Within rev-vdW-DF2, the reaction Mo(PhEt)* + O* → Mo* + cyclo[C(CH2CH3)CHCH(O)CHCHCH]* on Mo(111) (PhEt: ethylbenzene) (remark: this method missed its lab check; the saddle is only one stage's, and another may be higher; DFT didn't follow the whole path; an earlier saddle may be higher) is found to have an activation barrier from the separately adsorbed reactants of 2.43 eV.
Within r²SCAN+rVV10//rev-vdW-DF2, the reaction CH3NC(CH3)NCH2* + O* → CH3NC(CH3)NCH* + OH* on Ru(0001) (remark: the same calculation in rev-vdW-DF2 missed its lab check) is found to have an activation barrier from the separately adsorbed reactants of 1.61 eV.
Rh(CH$_{2}$CHCH$_{2}$)(CO)$_{2}$* + O* -> Rh(CO)$_{2}$* + CH$_{2}$CH(CH$_{2}$)O* on Rh (211) was studied in RPBE//rev-vdW-DF2 (remark: a lower path, on which other bonds change too, may exist), where its activation barrier from the separately adsorbed reactants equals 2.72 eV.
Within optB88-vdW//rev-vdW-DF2, Ni(acac)2* + H* → Ni(acac)* + Hacac* on Ni(111) (Hacac: acetylacetone (enol), acac: acetylacetonate) (remark: the same calculation in rev-vdW-DF2 missed its lab check; close to its periodic image, so may depend on the cell's size; the saddle is only one stage's, and another may be higher; DFT didn't follow the whole path) is found to have an activation barrier from the separately adsorbed reactants of 1.09 eV.
WBr₅* + BH₂* → WBr₄* + BH₂Br* on W(110) was studied in optB88-vdW//rev-vdW-DF2 (remark: the same calculation in rev-vdW-DF2 missed its lab check; only an estimate, as no saddle converged), where its activation barrier from the separately adsorbed reactants equals 0.19 eV.
Within rev-vdW-DF2, the reaction TiF$_{4}$* + H* → TiF$_{3}$* + HF* on the N/Ti-terminated TiN(100) surface (remark: this method missed its lab check; freeing the products takes more than this barrier; a reactant or product has no intact minimum) is found to have an activation barrier from the separately adsorbed reactants of 2.13 eV.
IrF$_{6}$* + Al* -> IrF$_{5}$* + AlF* on Ir (111) was studied in RPBE//rev-vdW-DF2 (remark: the barrier may be too low, as DFT didn't follow the whole path), where its activation barrier from the separately adsorbed reactants equals 0.40 eV.
the surface step TiHBr$_{3}$* + H* → TiBr$_{3}$* + H$_{2}$* on γ-TiAl(110) terminated by Al was studied in optB88-vdW//rev-vdW-DF2 (remark: the same calculation in rev-vdW-DF2 missed its lab check; the saddle is only one stage's, and another may be higher; a lower path, on which other bonds change too, may exist; DFT didn't follow the whole path), where its activation barrier from the separately adsorbed reactants equals 1.48 eV.
Within r²SCAN+rVV10//rev-vdW-DF2, the reaction Cu(Cp)* + O* → Cu* + cyclo[CH(O)CHCHCHCH]* on Cu(111) (remark: the same calculation in rev-vdW-DF2 missed its lab check; the saddle is only one stage's, and another may be higher; DFT didn't follow the whole path) is found to have an activation barrier from the separately adsorbed reactants of 1.27 eV.
the reaction MoF6* + SiI3* → MoF5* + SiFI3* on Si-terminated Mo3Si(110) was studied in RPBE//rev-vdW-DF2 (remark: further bonds break past the saddle), where its activation barrier from the separately adsorbed reactants equals 1.95 eV.
the reaction TaCl5* + H* → TaCl4* + HCl* on Si-terminated TaSi2(10-12) was studied in RPBE//rev-vdW-DF2, where its activation barrier from the separately adsorbed reactants equals 1.66 eV.